* weberite Na2MnCrF7: r²SCAN+U mean spins with what they induce (Mn) 5 μB